| compound | space group | case | functional | remark | result |
|---|---|---|---|---|---|
| orthorhombic Dy2Pd4Ga3 | #64 | neutral Ga vacancy | DFT-r2SCAN | 4f moments left out | vacancy-induced change in total magnetic moment 0.00 μB |
| monoclinic Pb7MgGa16Te16Se16 | #5 | - | HSEsol | - | density 6.14 g/cm³; decomposition energy ΔEd (compound minus competing phases) 39 meV/atom |
| rhombohedral SrZr(BO3)2 | #148 | - | an optimally tuned hybrid with spin-orbit coupling | - | calculated electronic band gap 7.97 eV |
| tetragonal Co4Al3Si | #123 | - | r²SCAN, from the Fermi surface | - | directionally averaged Drude plasma energy 4.47 eV |
| monoclinic Pd13Al2 (001) surface | #12 | - | DFT-PBEsol | - | E_surf 1.53 J/m2 |
| wolframite-type scandium tantalate | #13 | - | PBE0 | - | calculated minimum direct band gap 6.61 eV; density 6.91 g/cm³; decomposition energy ΔEd (compound minus competing phases) -70 meV/atom |
| orthorhombic LuAgGa2 | #63 | - | DFT-r2SCAN | - | magnetic moment 0.00 Bohr magnetons per atom |
| tetragonal NaGaTe2 | #140 | - | r²SCAN+rVV10 | - | bulk modulus K 27 GPa |
| monoclinic Ca3HfSi2O9 | #14 | - | DFT-r2SCAN | - | bulk modulus K 115 GPa |
| Sr6Si2O | P21/c | - | DFT-r2SCAN | - | magnetic moment 0.00 Bohr magnetons per atom |
| 9R-barium manganite (10-11) surface | - | - | DFT-r2SCAN | on (10−11), O next to Mn, H to Mn and O | transition-state energy ETS for dissociative adsorption of H2O (r²SCAN) -0.85 eV |
| tetragonal Ti3Ni4Sb4 | #121 | - | DFT-r2SCAN | - | magnetic moment 0.00 Bohr magnetons per atom |
| NiPdSb6 | C2/m | (100) surface, no spin | r²SCAN+rVV10 | - | E_surf 0.68 J/m2 |
| Hf5Ge3 | P63/mcm | elements: metals | DFT-r2SCAN | another defect is cheaper | minimum anti-site pair energy 4.67 eV |
| tetragonal ZnGeTeO6 (100) surface | #102 | - | DFT-r2SCAN | - | E_surf 1.12 J/m2 |
| cubic Er4PdHg | #216 | - | r²SCAN+rVV10 | - | density 10.93 g/cm³; decomposition energy ΔEd (compound minus competing phases) 4 meV/atom; DOS at the Fermi level 0.73 per eV per atom |
| Y2Cr2O7 | Fd-3m | - | DFT-r2SCAN | - | density 5.34 g/cm³; energy of cohesion 6.16 eV atom⁻¹; DOS at the Fermi level 0.329 per eV per atom |
| Heusler Cu2ZrAl | #225 | - | DFT-r2SCAN | - | density 6.83 g/cm³; decomposition energy ΔEd (compound minus competing phases) 8 meV/atom; energy of cohesion 4.66 eV atom⁻¹; DOS at the Fermi level 0.30 per eV per atom |
| HfTi5N6 | C2/m | - | r²SCAN+rVV10 | - | bulk modulus K 292 GPa |
| monoclinic Sr15MgNb8O24N8 | #8 | - | DFT-r2SCAN | - | formation energy from the elements -2.67 eV atom⁻¹ |
| orthorhombic Ti5Ir (011) surface | #65 | - | DFT-r2SCAN | - | E_surf 2.03 J/m2 |
| hexagonal YCoNi4 | #187 | - | DFT-r2SCAN | - | V/N 13.3 Å³ per atom |
| Mg2ZnTe3 | Cc | - | r²SCAN+rVV10 | - | formation energy from the elements -0.85 eV atom⁻¹ |
| tetragonal LiNiNbO4 | #91 | - | r²SCAN+U | - | V/N 11.0 Å³ per atom |
| orthorhombic YPdCu (012) surface | #51 | - | DFT-r2SCAN | - | work function 3.33 eV |
| monoclinic ScV3O9 (101) surface | #11 | - | DFT-r2SCAN | - | E_surf 0.48 J/m2 |
| triclinic cadmium pyroborate | #2 | neutral O vacancy | DFT-r2SCAN | - | vacancy-induced change in total magnetic moment 0.00 μB |
| InGeSe | R-3m | - | r²SCAN+rVV10, for its lowest face | - | surface energy γ 0.13 J/m2; surface ionization energy 5.73 eV |
| EuGdPd2P2 | P63/mmc | (11-28) surface | DFT-r2SCAN | - | work function 3.70 eV |
| monoclinic ordered MgSiAs1.5P0.5 | #5 | substitutional Rh impurity at the Si site | the study of a defect (r²SCAN, against HSE06's band edges) | - | ΔHf of the defect at EF = E_VBM + Eg/2 in its most favorable growth limit 2.97 eV; E_form (lowest-energy defect site, midgap EF, growth conditions favouring the defect) 2.97 eV |
| rhombohedral Ge2Te3 | #166 | - | r²SCAN+D4 | - | magnetic moment 0.00 Bohr magnetons per atom |
| tetragonal Nb8Re (110) surface | #139 | - | DFT-r2SCAN | - | work function 4.58 eV |